Computed values

(11-20)-oriented copper chromium diselenide surface (R3m), slab thickness = 5.5 Å by DFT (r2SCAN) (remark: doubtful: it includes the strain energy of another functional's geometry) -> surface formation energy 0.60 J/m²